Calculated properties

| formula | symmetry | functional | heat of formation [eV atom⁻¹] |
|---|---|---|---|
| VNpInCl6 | No. 163 | r²SCAN+U | -1.79 |
| SnIn2Ag3 | No. 63 | DFT-r2SCAN | 0.02 |